First-principles data

Crystal  Case  Functional  Remark  Arrhenius Ea of the reaction from the adsorbed state at 250 °C [eV]  log10 of the surface reaction rate constant relative to the adsorbed state, k in s⁻¹, T = 250 °C  log10 of the rate constant of the reverse reaction in s⁻¹ at 250 °C  log10 of the reaction probability per impingement at T = 250 °C
amorphous SiO2 with 4.1 OH per nm²  reaction [CHO2]* + Ru(tmm)(CO)3 → [CHO2]Ru(tmm)(CO)2* + CO (Ru(tmm)(CO)3 = tricarbonyl(trimethylenemethane)ruthenium) at a full inhibitor layer of HCOOH (bound by HCOOH + OH* → CHO2* + H2O; 4.1 per nm²), less one molecule per cell,, 1.45 nm² cell, gas at 10 Pa  transition-state theory on HSE06-D3(BJ)//r2SCAN+rVV10  not checked against measurements; an unconfirmed saddle; one patch of a glass that a learned potential made; the slab has a lower form; with estimated vibrations  1.72  -4.6  7.5  -17.6